Calculated properties

| Compound | Symmetry | Method | Lattice parameter a [Å] | Unit-cell parameter b [Å] | c [Å] | Volumetric mass density [g/cc] | Mean nearest-neighbor separation [Å] | Shortest C nearest-neighbour distance [Å] |
|---|---|---|---|---|---|---|---|---|
| C18H12P4 | P-1 | HSE06+D3 | 5.412 | 8.585 | 10.16 | 1.303 | 1.201 | 1.082 |